Within r2SCAN meta-GGA, Zn substituting for Fe in ZrFeCo4 in F-43m (1 in 4) is found to have a substitution energy of -0.04 eV. fcc NpH2 was studied in GGA-PBEsol (remark: not the ground state), where its mean atomic volume equals 11.4 Å^3/atom. Within HSE06 hybrid DFT, Ga3Al3P5As in P1 is found to have an Al–neighbour distance averaged over the 4 closest atoms of 2.382 Å. The (100) surface of cesium platinum mercury bromide (Cs2PtHgBr6) in I4/mmm (slab thickness = 7.8 Å) was studied in GGA-PBEsol, where its surface energy equals 0.14 J/m^2. Within r2SCAN meta-GGA, the (10-10) surface of Ti2ZnAl3 intermetallic in P63/mmc (slab thickness = 13.3 Å) is found to have an average DOS within approximately ±0.2 eV of the Fermi level of 0.750 states/eV per atom. The (100) surface of calcium manganese rhodium phosphide (CaMnRhP2) in I-4m2 (slab thickness = 3.9 Å) was studied in PBEsol+SOC, where its magnetic moment per atom equals 0.73 Bohr magnetons per atom. The (010) surface of Mn2TiSe4 in Cm (8.7 Å film) was studied in HISS, where its vacuum work function equals 5.70 eV. A neutral B interstitial in Y8Ge3TeSe4 in R-3m (32-atom cell) was studied in rMS-RPBEl, where its average DOS within approximately ±0.4 eV of the Fermi level equals 0.280 states/eV per atom. ordered Ga0.25Al0.75P0.5As0.5 in Amm2 was studied in HSE06 hybrid DFT, where its electron effective mass equals 0.31 m_e. The (110) surface of CsNa2Bi intermetallic in Fm-3m (slab thickness = 11.5 Å) was studied in r²SCAN+D3(BJ), where its EA equals 1.91 eV. Within GGA-PBEsol, Gd incorporated on the La sublattice (Gd(La)) in fergusonite NbLaO4 in C2/c (on 1 of 4 sublattice sites) is found to have an a-axis lattice constant of 7.202 Å, a b of 11.32 Å, a unit-cell parameter c of 5.139 Å, a doped-site bond distance d_avg, averaged over the 8 nearest neighbours of 2.409 Å and a per-atom volume change ΔV/V_0 of -2.144 %. Fe incorporated on the Cu sublattice (Fe(Cu)) in copper chromium telluride (CuCr2Te4) in I41/amd (on 1 of 4 sublattice sites) was studied in HSE06 hybrid DFT (remark: doubtful), where its average DOS within approximately ±0.4 eV of the Fermi level equals 0.224 states/eV per atom, its degree of spin polarisation around E_F equals 23.03 % and its total spin moment m_s of the cell equals 26.16 μB.